First-principles data

r²SCAN run on amorphous InGaZnO_x (In/Ga/Zn molar ratio 1/3/6), O atom (bonded to 1 In, 1 Ga and 1 Zn; 3.94 Å from the defect) at interstitial H (charge -1; as H on metal; nearest metals Zn at 1.7 Å, Zn at 1.9 Å, Zn at 2.0 Å, Zn at 3.1 Å and Zn at 3.4 Å) (remark: such values missed their lab check; a learned potential made the glass; usually not the lowest form at this charge; includes a lasting rearrangement of the glass) finished: quadrupole coupling C_Q of ¹⁷O = 4.51 MHz, field-gradient asymmetry η = 0.87
HISS run on an O vacancy near the interface of amorphous Al2O3 on amorphous SiO2, 6.1 Å into the amorphous SiO2 from interface 1, total charge 0, reaction: among the atoms of Si-Si + HF, a step that breaks F-H and forms Si-H and Si-F (remark: one path at one site in one model; may include a change elsewhere in the stack; not checked against measurements) finished: energy of the final state relative to the neutral site alone and HF in the gas = -4.56 eV